First-principles data

RPBE run on diffusion of the pair of substitutional Cl and a vacancy on Si sites along the coincidence interface of tetragonal MoSi2(110) with Ti-terminated TiN(111), 4:9 surface unit cells, twist angle 0.1°, in-plane strain in TiN of 0.9% and 0.6% (remark: the same calculation in r2SCAN missed its lab check; an idealized interface) finished: defect segregation energy, E_seg, from the MoSi2 bulk to the boundary (negative for attraction) = -2.24 eV
r2SCAN meta-GGA run on diffusion of the interstitial C along the coincidence interface of tetragonal MoSi2(110) with Ru(0001), domain matching at 7:19 surface unit cells, 4.2° twist, Ru carrying strains of 1.6% and 1.3% (remark: this method missed its lab check; an idealized interface) finished: defect segregation energy, E_seg, from the MoSi2 bulk to the boundary (negative for attraction) = -3.51 eV